4H-SiC, complex of a F substitutional on C and a vanadium substitutional on Si, 4H polytype, charge +2, spin 1, on the hexagonal site of C and the quasi-cubic site of Si, about C1 symmetry, nucleus: Si with 4 C at 1.85 to 1.91 Å, 3.1 Å from the atom with the most spin, mean of 2 alike by r2SCAN on HSE06 geometries (remark: the isotropic part lacks core polarization) → isotropic hyperfine constant a(²⁹Si) -15.7 MHz, axial component b of the ²⁹Si hyperfine tensor (A∥ = a + 2b) -0.89 MHz
diamond cubic Si in Fd-3m, Bi on Si's site next to a vacancy of Si, charge 0, spin 1/2, about Cs symmetry, nucleus: Si with 3 Si at 2.34 to 2.35 Å and 1 Bi at 2.71 Å, 4.57 Å from the atom with the most spin by PBEsol on HSE06 geometries (remark: the ground state is unsure; may be spin-contaminated; rough, as it's sensitive to the k-mesh; the isotropic part lacks core polarization) → isotropic hyperfine constant a(²⁹Si) 8.56 MHz, axial component b of the ²⁹Si hyperfine tensor (A∥ = a + 2b) 3.24 MHz